{"formula": "full-Heusler Co₂MnSi", "xc": "PBE", "bulk modulus B0 [GPa]": 221}
{"formula": "EuPd2Ge2", "sg": "P4/nmm", "case": "+0.75% biaxial strain in the (110) plane", "xc": "PBE", "mean atomic volume [Å^3/atom]": 19.7}
{"formula": "Ni2 Pd3 Pt1 Si3", "sg": "#38", "case": "+3% uniaxial deformation along [100]", "xc": "LDA", "density of states within about 0.2 eV of the Fermi energy [states/eV per atom]": 0.233, "energy relative to the unstrained structure [meV per atom]": 3.963, "uniaxial stress (tension positive) [GPa]": 3.336}
{"formula": "F6 Li2 Mn1", "sg": "#163", "case": "+4.5% uniaxial deformation along [0001]", "xc": "PBE", "maximum spin magnetic moment on a single atom [Bohr magnetons]": 2.720, "energy relative to the unstrained structure [meV per atom]": 2.641, "uniaxial stress (tension positive) [GPa]": 2.273}
{"formula": "Ge1 Ir1", "sg": "#62", "case": "(001) plane strained biaxially by -1%", "xc": "LDA", "density of states within about 0.2 eV of the Fermi energy [states/eV per atom]": 0.535}
{"formula": "As4 La1 Mn4 Rb1", "sg": "#12", "case": "shear strain of +6.75% between the [010] and [001] directions", "xc": "PBE", "magnetic moment per atom [μB per atom]": 0.00}
{"formula": "Hf1 O6 Si1 Zn2", "sg": "#146", "xc": "PBE0@PBE", "calculated lowest direct bandgap [eV]": 6.161}
{"formula": "Sr2PbTiO6", "sg": "P4mm", "xc": "PBEsol", "mean atomic volume [Å^3/atom]": 14.0}
{"formula": "C1 N1 Zr3", "sg": "#148", "xc": "WC", "remark": "doubtful: it includes the strain energy of another functional's geometry", "ΔHf [eV atom⁻¹]": -1.15}
{"formula": "Al4C2Si", "sg": "R3m", "xc": "PBE", "mean atomic volume [Å^3/atom]": 14.1}
{"formula": "C1 O6 Si2", "sg": "#5", "case": "+2.4% strain along the [010] axis, no transverse cell relaxation", "xc": "PBE", "electron effective mass [mₑ]": 0.77}
{"formula": "Ca1 O3 Zr1", "sg": "#221", "case": "at the lattice parameters of CaTiO₃", "xc": "HSE06", "calculated bandgap energy [eV]": 5.24}
{"formula": "B4 MgSe", "xc": "GW (G0W0 from PBE)", "calculated bandgap energy [eV]": 4.03, "measured": "MgSe (zincblende, F-43m): band gap = 4.0 eV"}
{"formula": "Ba1 O3 Ti1", "sg": "#221", "case": "at the lattice parameters of SrTiO₃", "xc": "r2SCAN", "minimum optical phonon frequency ω_min at the Γ point (imaginary modes negative) [1/cm]": 115.3}
{"formula": "Cl6 Cs1 Li1 Pb2", "sg": "#123", "case": "at 4.5 gigapascals", "xc": "PBE", "mh* (harmonic average over directions) [mₑ]": 0.355}
{"formula": "CuInO2", "sg": "R-3m", "case": "at 20 GPa", "xc": "PBE", "remark": "doubtful", "density of states within about 0.2 eV of the Fermi energy [states/eV per atom]": 0.260}